DFT results

compound; symmetry; method; computed Eg^SOC [eV]
Y10Bi3Te3; P-62m; r2SCAN+rVV10; 0.00